DFT results

•Al≡N3 dangling bond with an added H, near the interface of Si3N4 on polar-face Al0.25Ga0.75N, in Al0.25Ga0.75N, 0.7 Å from the metal-polar Al0.25Ga0.75N(0001)/Si3N4 interface (no. 1)
functional: DFT (r2SCAN)
remark: one site in one model; shallow levels aren't counted; a lower structure may be missing; a form with H as a separate proton is probably lower
stable charge across the gap of Al0.25Ga0.75N: 0.00 e